Calculated properties

Calculations on CH3 on CH3-precovered Mo(110) (precoverage 5.3 nm⁻²) (1.12 nm² cell) with rev-vdW-DF2 yield a shortest bond from adsorbate C to surface Mo of 2.29 Å and a longest C-H bond length within the adsorbate of 1.13 Å.